Calculated properties

RPBE run on substitutional Ti on the Rh site at the Σ3 (112)[1-10] symmetric tilt grain boundary of CsCl-type RhAl, one solute atom per 0.87 nm² (remark: not checked against measurements) finished: segregation energy from a substitutional site in bulk RhAl (negative if bound) (most stable site) = -0.64 eV